DFT results

1. Dy2MgSi2 [P4/mbm]: r2SCAN r2SCAN resistivity of a square wire of width 8 nm at room temperature 40.8 micro-ohm cm
2. Ti3Ru2OsP3 [Amm2]: r2SCAN r2SCAN resistivity of a square wire of width 8 nm at room temperature 130.0 micro-ohm cm
3. Zr7B10S2 [P-3m1]: r2SCAN r2SCAN resistivity of a square wire of width 8 nm at room temperature 28.1 micro-ohm cm
4. orthorhombic AlIrSc [Cmcm]: r2SCAN r2SCAN resistivity of a square wire of width 8 nm at room temperature 23.0 micro-ohm cm
5. TaNb3C4 [Cmmm]: r2SCAN r2SCAN resistivity of a square wire of width 8 nm at room temperature 29.2 micro-ohm cm
6. orthorhombic Au4AgRb [Cmmm]: r2SCAN r2SCAN resistivity of a square wire of width 8 nm at room temperature 20.3 micro-ohm cm
7. Ti3CN2 [P-3m1]: r2SCAN r2SCAN resistivity of a square wire of width 8 nm at room temperature 26.8 micro-ohm cm
8. ScMg9N2 [R3m]: r2SCAN r2SCAN resistivity of a square wire of width 8 nm at room temperature 15.9 micro-ohm cm
9. trigonal BeNbTiZr3B9 [P3m1]: r2SCAN r2SCAN resistivity of a square wire of width 8 nm at room temperature 35.0 micro-ohm cm
10. orthorhombic Zr2Si3 [Pmmn]: r2SCAN r2SCAN resistivity of a square wire of width 8 nm at room temperature 34.9 micro-ohm cm
11. YCuZn4 [P-6m2]: r2SCAN r2SCAN resistivity of a square wire of width 8 nm at room temperature 21.4 micro-ohm cm
12. rhombohedral TaHfC2 [R-3m]: r2SCAN r2SCAN resistivity of a square wire of width 8 nm at room temperature 29.9 micro-ohm cm
13. tetragonal ZnAu4Cu8Sr [I4/mcm]: r2SCAN r2SCAN resistivity of a square wire of width 8 nm at room temperature 25.5 micro-ohm cm
14. orthorhombic ZnPdSc [Cmcm]: r2SCAN r2SCAN resistivity of a square wire of width 8 nm at room temperature 23.1 micro-ohm cm
15. trigonal Cu2SrNaSb2 [P-3m1]: r2SCAN r2SCAN resistivity of a square wire of width 8 nm at room temperature 22.8 micro-ohm cm
16. cubic Al7Li [Fm-3m]: r2SCAN r2SCAN resistivity of a square wire of width 8 nm at room temperature 16.8 micro-ohm cm